DFT results

DFT-r2SCAN run on CaPdAs2 in Cmcm finished: CIELAB lightness L* = 76, CIELAB red-green coordinate a* = 3, CIELAB b* (+ yellow, − blue) = 12, colour coordinate C* (CIELAB) = 12
DFT-r2SCAN run on Sc3GaO in P63/mmc finished: CIELAB lightness L* = 71, CIELAB red-green coordinate a* = 1, CIELAB b* (+ yellow, − blue) = 1, colour coordinate C* (CIELAB) = 1
DFT-r2SCAN run on rhombohedral Au2SnAs in R-3m finished: CIELAB lightness L* = 91, CIELAB red-green coordinate a* = 1, CIELAB b* (+ yellow, − blue) = 1, colour coordinate C* (CIELAB) = 1
r²SCAN+rVV10 run on BaAg2Bi2 in I4/mmm finished: CIELAB lightness L* = 74, CIELAB red-green coordinate a* = -1, CIELAB b* (+ yellow, − blue) = -1, colour coordinate C* (CIELAB) = 2
r²SCAN+rVV10 run on monoclinic NiTiSnSe3 in P21/m finished: CIELAB lightness L* = 70, CIELAB red-green coordinate a* = -1, CIELAB b* (+ yellow, − blue) = 0.00, colour coordinate C* (CIELAB) = 1
DFT-r2SCAN run on tetragonal Ca2CuAu4Al3 in P-4m2 finished: CIELAB lightness L* = 89, CIELAB red-green coordinate a* = -3, CIELAB b* (+ yellow, − blue) = 8, colour coordinate C* (CIELAB) = 9
DFT-r2SCAN run on Li13Sn5 in P-3m1 finished: CIELAB lightness L* = 64, CIELAB red-green coordinate a* = 5, CIELAB b* (+ yellow, − blue) = -7, colour coordinate C* (CIELAB) = 8
DFT-r2SCAN run on tetragonal La4Ag3Ga in P4/mmm finished: CIELAB lightness L* = 79, CIELAB red-green coordinate a* = -1, CIELAB b* (+ yellow, − blue) = 6, colour coordinate C* (CIELAB) = 6
DFT-r2SCAN run on orthorhombic Ti6Ir5Cu in Immm finished: CIELAB lightness L* = 75, CIELAB red-green coordinate a* = 3, CIELAB b* (+ yellow, − blue) = 0.00, colour coordinate C* (CIELAB) = 3
r²SCAN+U run on tetragonal Sr3FeTiO7 in I4mm finished: CIELAB lightness L* = 49, CIELAB red-green coordinate a* = -1, CIELAB b* (+ yellow, − blue) = -6, colour coordinate C* (CIELAB) = 6
DFT-r2SCAN run on ScZn2Al in Amm2 finished: CIELAB lightness L* = 81, CIELAB red-green coordinate a* = -3, CIELAB b* (+ yellow, − blue) = 3, colour coordinate C* (CIELAB) = 5
DFT-r2SCAN run on ScAu2Zn2Ga2 in R-3m finished: CIELAB lightness L* = 77, CIELAB red-green coordinate a* = 3, CIELAB b* (+ yellow, − blue) = 3, colour coordinate C* (CIELAB) = 4
DFT-r2SCAN run on orthorhombic SrLaAgSi3 in Fmmm finished: CIELAB lightness L* = 72, CIELAB red-green coordinate a* = -6, CIELAB b* (+ yellow, − blue) = -1, colour coordinate C* (CIELAB) = 6
DFT-r2SCAN run on cubic Sc6Os7Al16 in Fm-3m finished: CIELAB lightness L* = 76, CIELAB red-green coordinate a* = 1, CIELAB b* (+ yellow, − blue) = 7, colour coordinate C* (CIELAB) = 7
DFT-r2SCAN run on ScZrRh in Cmcm finished: CIELAB lightness L* = 79, CIELAB red-green coordinate a* = 1, CIELAB b* (+ yellow, − blue) = 7, colour coordinate C* (CIELAB) = 8
DFT-r2SCAN run on monoclinic AgZn5Al in C2/c finished: CIELAB lightness L* = 90, CIELAB red-green coordinate a* = 0.00, CIELAB b* (+ yellow, − blue) = -2, colour coordinate C* (CIELAB) = 2
r²SCAN+rVV10 run on Na2AgSnCl6 in R3 finished: CIELAB lightness L* = 30, CIELAB red-green coordinate a* = 7, CIELAB b* (+ yellow, − blue) = -16, colour coordinate C* (CIELAB) = 17
DFT-r2SCAN run on tetragonal Ca5AgGa4 in P4/mmm finished: CIELAB lightness L* = 84, CIELAB red-green coordinate a* = 2, CIELAB b* (+ yellow, − blue) = 12, colour coordinate C* (CIELAB) = 12
DFT-r2SCAN run on rhombohedral Mg2Ti2Pt3 in R3m finished: CIELAB lightness L* = 78, CIELAB red-green coordinate a* = 2, CIELAB b* (+ yellow, − blue) = 10, colour coordinate C* (CIELAB) = 11
DFT-r2SCAN run on cubic Co3Ge in Fm-3m finished: CIELAB lightness L* = 83, CIELAB red-green coordinate a* = -8, CIELAB b* (+ yellow, − blue) = 19, colour coordinate C* (CIELAB) = 21
DFT-r2SCAN run on tetragonal In3Ga12Al in P4/mmm finished: CIELAB lightness L* = 96, CIELAB red-green coordinate a* = 0.00, CIELAB b* (+ yellow, − blue) = 0.00, colour coordinate C* (CIELAB) = 0.00
DFT-r2SCAN run on tetragonal Nb5GaSi2 in I4/mcm finished: CIELAB lightness L* = 78, CIELAB red-green coordinate a* = 1, CIELAB b* (+ yellow, − blue) = 2, colour coordinate C* (CIELAB) = 2
r²SCAN+rVV10 run on orthorhombic NbPdSe5 in Cmcm finished: CIELAB lightness L* = 74, CIELAB red-green coordinate a* = -1, CIELAB b* (+ yellow, − blue) = 8, colour coordinate C* (CIELAB) = 8
DFT-r2SCAN run on orthorhombic IrSi finished: CIELAB lightness L* = 67, CIELAB red-green coordinate a* = 1, CIELAB b* (+ yellow, − blue) = -6, colour coordinate C* (CIELAB) = 6